First-principles data

crystal  space group  functional  result
NbWCrMn  F-43m  r²SCAN  DOS at the Fermi level (SOC included) 0.34 per eV per atom; atomization energy per atom with SOC 5.05 eV/atom
Y3Pt4Ge6  P2_1/m  r²SCAN  DOS at the Fermi level (SOC included) 0.33 per eV per atom
Hf2TiZn5  I4/mmm  r²SCAN  DOS at the Fermi level (SOC included) 0.36 per eV per atom; atomization energy per atom with SOC 3.20 eV/atom
RhIr2Pt  R3m  r²SCAN  DOS at the Fermi level (SOC included) 1.15 per eV per atom; atomization energy per atom with SOC 5.79 eV/atom